H2O adsorbed on the bare (100) facet of Ni, coverage 1.04 per nm², intact by RPBE → shortest O-Ni bond length between adsorbate and surface 2.22 Å